Q: What does rev-vdW-DF2 give for ReMoS<sub>4</sub> (P-3m1) (at 4 GPa)?
A: The mean density of states in a window of roughly ±0.4 eV centred on E<sub>F</sub> is 0.424 states/eV per atom.

Q: What does DFT (PBEsol) give for a sheet of NbS2 (on the lattice of MoS2)?
A: The mean density of states in a window of roughly ±0.4 eV centred on E<sub>F</sub> is 0.488 states/eV per atom.

Q: What does r2SCAN+rVV10 give for Ta2Nb2VMoN6 (P-6) (+3% uniaxial strain along [0001]) (remark: doubtful)?
A: The mean density of states in a window of roughly ±0.4 eV centred on E<sub>F</sub> is 0.352 states/eV per atom.

Q: What does DFT (PBE) give for ReW<sub>2</sub>TaSe<sub>8</sub> (Pmm2) (+0.8% uniaxial strain along [001])?
A: The mean density of states in a window of roughly ±0.4 eV centred on E<sub>F</sub> is 0.365 states/eV per atom.

Q: What does DFT (LDA) give for Sn<sub>2</sub>VMoSe<sub>8</sub> (P2/m) (at 2 GPa)?
A: The mean density of states in a window of roughly ±0.4 eV centred on E<sub>F</sub> is 0.543 states/eV per atom.

Task: estimate the r2SCAN+SOC result for ZrI<sub>5</sub> (Cmcm).
Answer: mean density of states in a window of roughly ±0.4 eV centred on E<sub>F</sub> 0.452 states/eV per atom

Task: estimate the DFT (PBEsol) result for FeZn13 (C2/m).
Answer: mean density of states in a window of roughly ±0.4 eV centred on E<sub>F</sub> 0.301 states/eV per atom

Task: estimate the PBEsol+SOC result for NbZrHf<sub>2</sub>O<sub>8</sub> (Pmm2) (remark: doubtful).
Answer: mean density of states in a window of roughly ±0.4 eV centred on E<sub>F</sub> 0.247 states/eV per atom

Task: estimate the DFT (PBEsol) result for RuRhCo2Al4 (Pmm2) (+0.8% uniaxial strain along [010]).
Answer: mean density of states in a window of roughly ±0.4 eV centred on E<sub>F</sub> 0.404 states/eV per atom, E(ε) − E(0) 0.738 meV per atom and uniaxial stress (tension positive) 2.500 GPa

Q: What does DFT (r2SCAN) give for Ti3P-type Ta<sub>3</sub>Si (-0.8% uniaxial strain along [001])?
A: The mean density of states in a window of roughly ±0.4 eV centred on E<sub>F</sub> is 0.549 states/eV per atom, the E(ε) − E(0) is 0.939 meV per atom and the uniaxial stress (tension positive) is -2.103 GPa.

Task: estimate the SCAN result for Co<sub>11</sub>Rh (Pmm2) (at 20 GPa).
Answer: mean density of states in a window of roughly ±0.4 eV centred on E<sub>F</sub> 0.750 states/eV per atom, spin polarization near the Fermi level -59.21 % and highest spin moment of any atom 1.794 Bohr magnetons

Task: estimate the DFT (PBE) result for TaNb2C3 (P-6m2) (+2.4% biaxial strain in the (0001) plane).
Answer: mean density of states in a window of roughly ±0.4 eV centred on E<sub>F</sub> 0.439 states/eV per atom

Q: What does DFT (PBE) give for BiPtSb (R3) (-0.5% biaxial strain in the (0001) plane)?
A: The mean density of states in a window of roughly ±0.4 eV centred on E<sub>F</sub> is 0.324 states/eV per atom, the E(ε) − E(0) is 0.408 meV per atom and the average in-plane stress (tensile positive) is -0.628 GPa.

Task: estimate the DFT (PBE) result for Pb<sub>3</sub>La<sub>5</sub> (P6<sub>3</sub>/mcm).
Answer: mean density of states in a window of roughly ±0.4 eV centred on E<sub>F</sub> 1.083 states/eV per atom

Task: estimate the DFT (LDA) result for TaWHf<sub>2</sub>O<sub>8</sub> (Cmmm) (-3% biaxial strain in the (001) plane).
Answer: mean density of states in a window of roughly ±0.4 eV centred on E<sub>F</sub> 0.533 states/eV per atom and average in-plane stress (tensile positive) -10.38 GPa

Task: estimate the DFT (PBEsol) result for vanadium dioxide (I4/m) (at 10 GPa) (remark: doubtful: the average over energy may be far from the value at the Fermi level itself, and can even change the other way).
Answer: mean density of states in a window of roughly ±0.4 eV centred on E<sub>F</sub> 0.460 states/eV per atom and spin polarization near the Fermi level 75.04 %

Task: estimate the rev-vdW-DF2 result for Sn<sub>2</sub>Nb<sub>2</sub>S<sub>5</sub>Se<sub>3</sub> (Cm) (remark: doubtful: the average over energy may be far from the value at the Fermi level itself, and can even change the other way).
Answer: mean density of states in a window of roughly ±0.4 eV centred on E<sub>F</sub> 0.367 states/eV per atom

Task: estimate the revTPSS result for MnZnTe<sub>2</sub> (Pmmm) (+2.25% biaxial strain in the (010) plane).
Answer: mean density of states in a window of roughly ±0.4 eV centred on E<sub>F</sub> 0.252 states/eV per atom and highest spin moment of any atom 4.091 Bohr magnetons

Task: estimate the DFT (PBE) result for VTaS<sub>5</sub> (Pmm2).
Answer: mean density of states in a window of roughly ±0.4 eV centred on E<sub>F</sub> 0.590 states/eV per atom, spin polarization near the Fermi level 18.57 % and highest spin moment of any atom 0.581 Bohr magnetons

Task: estimate the DFT (PBE) result for CoPdSi4 (I41/amd).
Answer: mean density of states in a window of roughly ±0.4 eV centred on E<sub>F</sub> 0.216 states/eV per atom

Q: What does DFT (PBEsol) give for Ge<sub>3</sub>Si<sub>3</sub>C (Cm)?
A: The mean density of states in a window of roughly ±0.4 eV centred on E<sub>F</sub> is 0.076 states/eV per atom.

Task: estimate the DFT (r2SCAN) result for Au2In6Sn (P-3m1) (-1.2% biaxial strain in the (0001) plane) (remark: doubtful).
Answer: mean density of states in a window of roughly ±0.4 eV centred on E<sub>F</sub> 0.312 states/eV per atom and E(ε) − E(0) 2.244 meV per atom

Q: What does optB88-vdW give for V<sub>2</sub>RuAuO<sub>7</sub> (C2) (remark: doubtful)?
A: The mean density of states in a window of roughly ±0.4 eV centred on E<sub>F</sub> is 0.344 states/eV per atom and the spin polarization near the Fermi level is -56.98 %.

Task: estimate the PBEsol+D3(BJ) result for In<sub>2</sub>AsSb (P4mm) (started as P4mm) (remark: doubtful).
Answer: mean density of states in a window of roughly ±0.4 eV centred on E<sub>F</sub> 0.368 states/eV per atom